When tetragonal Mo3Au2 in I4/mmm is calculated with PET-OMAD-S (machine-learned potential), the bulk modulus is 226 GPa. When monoclinic Mg3CdHgSeTe4 in Cm is calculated with PET-OMAD-S (machine-learned potential), the bulk modulus is 38 GPa. When tetragonal Zr2AuGa in I4/mmm is calculated with PBEsol, the bulk modulus is 131 GPa. We ran MACE-MPA-0 (machine-learned potential) on hexagonal BaSn3O4 in P-62c and found that its bulk modulus is 40 GPa. We ran PBEsol on Co2Al3 in I4/mmm and found that its bulk modulus is 161 GPa. When TiZnAl in Immm is calculated with PET-OMAD-S (machine-learned potential), the bulk modulus is 109 GPa. When LiBSe2 in I-42d is calculated with PBEsol, the bulk modulus is 58 GPa. We ran PET-OMat-S (machine-learned potential) on cubic ZrRhAs in F-43m and found that its bulk modulus is 143 GPa. When orthorhombic CsSnH in Ama2 is calculated with r2SCAN, the bulk modulus is 13 GPa. We ran MACE-MPA-0 (machine-learned potential) on ScMn2Si2 in I4/mmm and found that its bulk modulus is 114 GPa. When trigonal TiNbP2 in P-3m1 is calculated with MACE-MPA-0 (machine-learned potential), the bulk modulus is 179 GPa. When monoclinic LuSc2Sn3O6 in C2/m is calculated with PBEsol, the bulk modulus is 123 GPa. When orthorhombic AgRuGa in Pmmm is calculated with SOGGA, the bulk modulus is 136 GPa. When NiAl7 in Fm-3m is calculated with PET-OMat-S (machine-learned potential), the bulk modulus is 90 GPa. We ran MACE-MPA-0 (machine-learned potential) on tetragonal TiPt5P in P4/mmm and found that its bulk modulus is 205 GPa. We ran PET-OMAD-S (machine-learned potential) on tetragonal AlCdPt2In2 in P-4m2 and found that its bulk modulus is 105 GPa.